First-principles data

When Ba2Zn3P2O2 (I4/mmm) is calculated with r2SCAN+rVV10, the mass density is 5.75 g/cm^3 and the cohesive energy of the solid is 3.98 eV atom⁻¹.

When Pd2BeI (P4/nmm) is calculated with r2SCAN+rVV10, the mass density is 7.75 g/cm^3, the E_hull (compound itself excluded from the hull) is 71 meV/atom, the cohesive energy of the solid is 3.94 eV atom⁻¹ and the Fermi-level density of states is 0.59 per eV per atom.

We ran r2SCAN+rVV10 on KEuGeS4 (P21) and found that its mass density is 3.64 g/cm^3, its E_hull (compound itself excluded from the hull) is 18 meV/atom, its cohesive energy of the solid is 4.13 eV atom⁻¹ and its Fermi-level density of states is 0.34 per eV per atom. In the lab, KEuGeS4 (monoclinic) shows a density of 3.671 g/cm³ (167 K, calculated from X-ray cell).

We ran PBE on TeO3 (Pnna) and found that its mass density is 5.32 g/cm^3, its E_hull (compound itself excluded from the hull) is 24 meV/atom and its cohesive energy of the solid is 3.70 eV atom⁻¹. Measurements on TeO3 (R-3c) find a density of 5.07 g/cm³.

When Li4Ag2Ga (Pmma) is calculated with r2SCAN+rVV10, the mass density is 4.29 g/cm^3, the cohesive energy of the solid is 2.40 eV atom⁻¹ and the Fermi-level density of states is 0.284 per eV per atom.

When Ag2MnSnSe4 (I-4) is calculated with r²SCAN, the mass density is 5.41 g/cm^3, the E_hull (compound itself excluded from the hull) is -10 meV/atom and the cohesive energy of the solid is 3.26 eV atom⁻¹.

When Ga3Al2As5 (Imm2) is calculated with r²SCAN, the mass density is 4.65 g/cm^3, the E_hull (compound itself excluded from the hull) is 2 meV/atom and the cohesive energy of the solid is 3.53 eV atom⁻¹.

When Au3Cd (Pm-3n) (nonmagnetic calculation) is calculated with r²SCAN, the mass density is 15.58 g/cm^3, the cohesive energy of the solid is 2.89 eV atom⁻¹ and the Fermi-level density of states is 0.33 per eV per atom.